At the HSE06 level, IrAlO$_4$ (Pmmm) (ordered Pmmm structure with 0% unlike-atom pairs) shows a magnetization M of 0.12 Bohr magnetons per atom.